| compound | symmetry | case | method | remark | result |
|---|---|---|---|---|---|
| monoclinic ordered Bi$_2$Se$_{0.5}$Te$_{2.5}$ | #10 | - | r2SCAN+D4 | - | median energy of the optical transitions 2.338 eV |
| tetragonal Ag$_3$Pt$_4$ | #139 | - | N12 | - | calculated band gap 0.0 eV |
| monoclinic Ca$_2$Pd$_2$Sn$_3$Ge | #8 | - | DFT-r2SCAN | - | density 6.727 g/cm³; mean distance to the nearest neighbour 2.802 Å; lattice constant a 11.07 Å; lattice constant b 4.422 Å; lattice constant c 7.280 Å; β of the conventional cell 91.68 ° |
| monoclinic NaTlS$_3$ | #8 | As atom occupying a S lattice site (As$_{\mathrm{S}}$) (next to 2 S), 1 in 18 | TASK | doubtful | calculated widest gap near the Fermi level 0.933 eV |